First-principles data

| Crystal | Symmetry | Case | Theory | Remark | Result |
|---|---|---|---|---|---|
| polar orthorhombic (Pca21) Hf0.5Zr0.5O2 with Pb on 9.38% of the cation sites and compensating vacancies on 4.69% of the O sites | - | stress-free, one quasi-random Zr15Hf14Pb3O61 cell | DFT-LDA | not checked against measurements | Hill average of the bulk modulus, KH 176 GPa; shear modulus (Voigt–Reuss–Hill average) 89 GPa |
| Al7BN8 | Cm, no. 8 | point defect Ga_Al, ordered-alloy cell, site 4b, N coordination number 4, mean interatomic distance to these N atoms 1.90 Å | DD-RSH-CAM | this charge state isn't settled | r_min(Ga–N), charge state q = -2 1.90 angstrom; Δr(Ga) from the lattice site, q = -2 0.02 angstrom; r_min(Ga–N), charge state q = -4 2.00 angstrom; Δr(Ga) from the lattice site, q = -4 0.25 angstrom |